| formula | space group | system | method | remark | highest Γ-point phonon frequency [1/cm] |
|---|---|---|---|---|---|
| Ag3AsSe4 | P-43m | -1.6% biaxial strain in the (111) plane | DFT (r2SCAN) | without LO-TO splitting | 238 |